DFT results

With DFT-r2SCAN, we obtain for monoclinic ZnGeO3 in C2/c, monoclinic a highest polar longitudinal frequency of 864 cm-1.

Calculations on trigonal RbAg3Cd(CN)6 in P312, trigonal with DFT-r2SCAN yield a highest polar longitudinal frequency of 2218 cm-1.

With DFT-r2SCAN, we obtain for orthorhombic ZrSnO4 in Cmmm, orthorhombic a highest polar longitudinal frequency of 751 cm-1.

Calculations on orthorhombic InAl4Sb5 in Imm2, orthorhombic with r2SCAN and r2SCAN+rVV10 yield a highest polar longitudinal frequency of 330 cm-1.

With r2SCAN and r2SCAN+rVV10, we obtain for orthorhombic YO(NO3) in Pcca, orthorhombic a highest polar longitudinal frequency of 1665 cm-1.

With r2SCAN and r2SCAN+rVV10, we obtain for rhombohedral YInTeS in R3m, rhombohedral a highest polar longitudinal frequency of 283 cm-1.

With DFT-r2SCAN, we obtain for K2NiF4-type Ca2GeO4 a highest polar longitudinal frequency of 808 cm-1.

With r2SCAN and r2SCAN+rVV10, we obtain for monoclinic K2MoO2S2 in C2/c, monoclinic a highest polar longitudinal frequency of 909 cm-1.

Calculations on NaScP2S6 in Fdd2 with DFT-r2SCAN yield a highest polar longitudinal frequency of 613 cm-1.

Calculations on rhombohedral MgInGaO4 in R3m, rhombohedral with DFT-r2SCAN yield a highest polar longitudinal frequency of 683 cm-1.

Calculations on monoclinic Sr3CuMnO6 in C2/c, monoclinic with r2SCAN+U and HSE06 yield a highest polar longitudinal frequency of 638 cm-1.

With r2SCAN and r2SCAN+rVV10, we obtain for cubic CsK2Sb in Fm-3m, cubic a highest polar longitudinal frequency of 126 cm-1.

With r2SCAN and HSE06, we obtain for Ag2Cr2SbS6 in C2/m a highest polar longitudinal frequency of 398 cm-1.

With DFT-r2SCAN, we obtain for triclinic Ca4MgAl2Si3O14 in P1, triclinic a highest polar longitudinal frequency of 1083 cm-1.

Calculations on reznitskyite (CaMgVO4F) with DFT-r2SCAN yield a highest polar longitudinal frequency of 941 cm-1.

With r2SCAN and r2SCAN+rVV10, we obtain for rhombohedral Tl3AsS3 in R3m, rhombohedral a highest polar longitudinal frequency of 360 cm-1.

Calculations on sulvanite Cu3NbTe4 in P-43m, cubic with r2SCAN and r2SCAN+rVV10 yield a highest polar longitudinal frequency of 265 cm-1.

Calculations on tetragonal Cs3PtH5 in P4/mbm, tetragonal with DFT-r2SCAN yield a highest polar longitudinal frequency of 1712 cm-1.

With DFT-r2SCAN, we obtain for rorisite (CaClF) in P4/nmm, tetragonal a highest polar longitudinal frequency of 440 cm-1.

With r2SCAN and r2SCAN+rVV10, we obtain for tetragonal CdSiSb2 in I-42d, tetragonal a highest polar longitudinal frequency of 341 cm-1.

With DFT-r2SCAN, we obtain for tetragonal Mg2HgCdS4 in I-42m, tetragonal a highest polar longitudinal frequency of 385 cm-1.

With DFT-r2SCAN, we obtain for monoclinic Li5GaS4 in P21/m, monoclinic a highest polar longitudinal frequency of 474 cm-1.

With r2SCAN and r2SCAN+rVV10, we obtain for 2H-GaSb a highest polar longitudinal frequency of 235 cm-1. Measurements on GaSb (F-43m) find a zone-centre LO phonon of 240 cm⁻¹ (300 K).

With r2SCAN and r2SCAN+rVV10, we obtain for rhombohedral Ca2AsI in R-3m, rhombohedral a highest polar longitudinal frequency of 259 cm-1.

Calculations on BaTi2O5 in C2 with DFT-r2SCAN yield a highest polar longitudinal frequency of 888 cm-1.

With r2SCAN and HSE06, we obtain for tetragonal K2CuP2O7 in P-421m, tetragonal a highest polar longitudinal frequency of 1244 cm-1.

Calculations on NASICON-type CsHf2(PO4)3 with DFT-r2SCAN yield a highest polar longitudinal frequency of 1210 cm-1.

Calculations on tetragonal Sr2CaAsN in P4/mmm, tetragonal with r2SCAN and r2SCAN+rVV10 yield a highest polar longitudinal frequency of 424 cm-1.

Calculations on monoclinic YSiS3 in P21/c, monoclinic with DFT-r2SCAN yield a highest polar longitudinal frequency of 583 cm-1.

Calculations on Na4BeAlSi4O12Cl in I-4 with DFT-r2SCAN yield a highest polar longitudinal frequency of 1135 cm-1.

Calculations on orthorhombic Sr2CaAlO4F in Fmmm, orthorhombic with DFT-r2SCAN yield a highest polar longitudinal frequency of 839 cm-1.

Calculations on orthorhombic Ag4Bi2O5 in Pnna, orthorhombic with DFT-r2SCAN yield a highest polar longitudinal frequency of 594 cm-1.